Computed values

[DFT (r2SCAN)] amorphous InGaZnO4 (cooled at 3 K/ps), O atom (bonded to 1 In, 2 Ga and 1 Zn; 3.14 Å from the defect) at interstitial H (charge -1; as a hydroxyl; nearest metals Ga at 2.4 Å, Ga at 2.4 Å, In at 2.6 Å, In at 2.7 Å and In at 2.9 Å) (remark: not checked against measurements; a learned potential made the glass; metals trap two of the electrons, and in HSE06 such forms are almost never as stable as charge +1; without the cell's charged background, about 0.2 eV higher per unit of positive charge; with the core hole its sign may differ): initial-state ΔBE(O 1s) vs. the O mean in the defect-free film = 0.13 eV, initial-state ΔBE(O 1s) vs. the same atom without the defect = 0.14 eV